Simulation summary

According to r2SCAN, SnMg6Sc2C (P3m1) has a maximum local magnetic moment of 0.10 Bohr magnetons, a saturation magnetic polarisation Js of 0.03 T and an abs((N_↑ − N_↓)/(N_↑ + N_↓)) at EF of 5 %.
According to r2SCAN, RbCaLuCN2F4 (Pnma) has a volume of 17 Å^3/atom.